Simulation summary

Q: What does HISS give for PtAg2Cu4 (11-20) (space group R3m) (slab thickness = 6.8 Å) (remark: doubtful)?
A: The work function is 4.2 eV.

Q: What does BEEF-vdW give for a two-dimensional crystal of VSnPt2Se8 (space group C2/m) (1-layer)?
A: The work function is 5.8 eV.

Q: What does r²SCAN give for Ti3VAl2N2 (11-20) (space group P3m1) (slab thickness = 7.3 Å)?
A: The work function is 3.4 eV.

Q: What does DFT-LDA give for VO2 (101) (space group I4/m) (slab thickness = 8.1 Å)?
A: The work function is 5.6 eV.
Experimentally, VO2 (P21/c) has a work function of 4.81 eV.

Task: estimate the HISS result for Ag2Te3 (010) (space group Immm) (slab thickness = 13.0 Å) (remark: doubtful).
Answer: work function 3.8 eV

Task: estimate the r²SCAN+SOC result for BaPdP (11-20) (space group P6_3/mmc) (slab thickness = 6.2 Å).
Answer: work function 2.9 eV

Task: estimate the vdW-DF-cx result for W substituting for Ta (site 1 of 3) in a sheet of Ta5S8 (1 in 10).
Answer: work function 5.9 eV

Q: What does r²SCAN give for HfTiV2N4 (11-20) (space group R3m) (slab thickness = 6.0 Å)?
A: The work function is 3.3 eV.